θ-Al2O3 in C2/m, vacancy of Al next to interstitial H, charge -1, spin 1/2, on the Al site with 4 O at a mean 1.77 Å, about Cs symmetry / hybrid DFT (HSE06) / total aluminum spin population -0.01 electrons / total hydrogen spin population 0.00 electrons / total oxygen spin population 1.01 electrons
wurtzite AlN in P63mc, Ge on Al's site next to Zn on Al's site, charge -1, spin 1/2, about C1 symmetry / DD-PBE0 on HSE06 geometries (remark: this charge is never the stable one) / total aluminum spin population 0.18 electrons / total germanium spin population 0.28 electrons / total nitrogen spin population 0.54 electrons / total zinc spin population 0.00 electrons